DFT results

crystal; symmetry; case; functional; V/N [Å³ per atom]
TaMo5; Cmmm; at 15 GPa; EAM (force field); 15